Calculated properties

We ran r2SCAN-D4//ωB97X-D3(BJ) on the gas-phase dissociation In(tBu)2 → In(tBu) + tBu (remark: not checked against measurements) and found that its dissociation energy at 0 K is 0.66 eV.
When WF5(ads) on Si-terminated WSi2(112), tetragonal phase is calculated with RPBE//rev-vdW-DF2 (remark: the same calculation in rev-vdW-DF2 missed its lab check on binding energies; some starts fell apart, so it may be short-lived), the adsorption free energy in the harmonic approximation at 200 °C and 10 Pa is 0.08 eV, the adsorption free energy in the harmonic approximation at 300 °C and 10 Pa is 0.38 eV and the adsorption free energy in the harmonic approximation at 400 °C and 10 Pa is 0.68 eV.
We ran r2SCAN-D4//ωB97X-D3(BJ) on the gas-phase dissociative electron attachment e⁻ + Hdmpd → CH3C(CH)CH3 + CH3CCH2⁻ (parent molecule: 2,4-dimethyl-1,3-pentadiene) (remark: not checked against measurements) and found that its thermodynamic threshold (T = 0 K) is 3.92 eV.
When an O atom (bonded to 2 In and 2 Zn; 3.94 Å from the defect) at interstitial H (charge +1; as a hydroxyl; nearest metals Zn at 2.3 Å, In at 2.6 Å, Ga at 2.6 Å, Zn at 2.7 Å and In at 3.0 Å) in amorphous InGaZnO4 (cooled at 270 K/ps) is calculated with r2SCAN meta-GGA (remark: not checked against measurements; a learned potential made the glass; without the cell's charged background, about 0.2 eV higher per unit of positive charge; with the core hole its sign may differ), the initial-state contribution to the O 1s binding energy shift from the average over O atoms in the defect-free film is -0.19 eV and the defect-induced initial-state shift in the O 1s binding energy of the same atom is 0.07 eV.
We ran harmonic transition-state theory on rev-vdW-DF2 on the reaction Sc(cyclo[CCHCHCHCH])CpCl* → ScCpCl* + cyclo[CCHCHCHCH]* on Al/Sc-terminated Al3Sc(111) (remark: this method missed its lab check on barriers) and found that its lg(k_fwd/s⁻¹) at 200 °C is 5.6, its lg(k_fwd/s⁻¹) at 300 °C is 6.9, its lg(k_fwd/s⁻¹) at 400 °C is 7.7 and its log10 of the reverse rate constant in s⁻¹ at 300 °C, per site at unit coverages is 8.8.
We ran HSE06 hybrid DFT on Pb on Hf's site in monoclinic HfO2 in P21/c (net spin 0 μB at charge 0 and 1 μB at charge -1) (remark: one charge is never the lowest (negative U); such energies were too low in their lab check) and found that its vertical luminescence energy for conduction-band electron capture, initial defect charge 0 is 1.17 eV and its Franck-Condon photoionization energy for electron release from charge -1 is 3.51 eV.
We ran scalar-relativistic LDA on the vanadium–yttrium neutral-atom pair in isolation (lowest-energy state found, with respect to the isolated atoms) (remark: not checked against measurements) and found that its E_int at R = 0.25 Å is 9345.6 eV, its E_int at R = 0.3 Å is 6180.5 eV, its E_int at R = 0.35 Å is 4196.5 eV, its E_int at R = 0.4 Å is 2882.0 eV, its E_int at R = 0.45 Å is 2055.9 eV and its E_int at R = 0.5 Å is 1511.0 eV.
We ran r2SCAN+rVV10 with PBEsol's Born charges and ε∞ on perovskite-phase BaTiO3 ((001) film at -1% biaxial strain, space group Cm, pseudocubic axes a ≤ b, single domain at 0 K and fixed strain) (remark: this method missed its lab check; functionals give different space groups; the cell is polar, so this may be a frozen ferroelectric's response) and found that its average static dielectric constant is 83.1, its static dielectric constant εs normal to the film plane is 29.0, its a-axis static dielectric constant is 109, its b-axis static dielectric constant is 111 and its c-axis static κ is 28.9.
We ran PBE0-D3(BJ) on r2SCAN+rVV10 geometries on the reaction P-O + H2O → P-OH + H-O of one molecule with one P-O bond in B- and P-doped silica glass with B:P:Si = 3:2:14 (simulated as Si28B6P4O75) (attack on P in one PO4 unit, breaking a representative 1.56 Å bond to the O that bridges 1 P and 1 Si at 147°) (remark: the glass is a bond-switching model; the highest of 2 saddles; the H passes by way of another atom; a higher saddle may lie on the way) and found that its computed electronic gap of the cell at k = 0 in the transition state (TS) is 7.00 eV.
We ran r2SCAN+rVV10 on OH adsorbed on the clean, buckled-dimer Si(100)-p(2×2) surface (molecularly adsorbed at 0.85 per nm²) and found that its q_ads (Bader, net) is -0.83 e, its vacuum level shift upon adsorption is -0.15 eV and its unsigned net spin moment of the adsorbate by Hirshfeld population analysis is 0.00 Bohr magnetons.
We ran PBEsol ΔSCF on r2SCAN+rVV10 geometries on an O atom (in C6H20HfLaN3O2; bonded to Hf and La) of the adsorbed product of the step La-O-H* + Hf(NMe2)4 → La-O-Hf(NMe2)3* + HNMe2 (earlier: LaCp3 binds at O-H and loses Cp as CpH, then H2O replaces the grafted group's Cp with OH, releasing CpH (twice)) on α-cristobalite SiO2(101) with 4.9 single silanols per nm² (coverage 0.61 per nm²) (remark: not checked against measurements; the product may have lower forms) and found that its O 1s binding energy shift relative to O bonded to 2 H in gas-phase H2O is -4.91 eV.
We ran r2SCAN+rVV10 on benzene adsorbed on bare Ru(0001) (molecularly adsorbed at 0.99 per nm²) and found that its shortest bond from adsorbate C to surface Ru is 2.15 angstrom, its largest change in C–C bond distance upon adsorption is 0.049 angstrom and its largest change in d(C–H) from the free to the adsorbed molecule is 0.011 angstrom.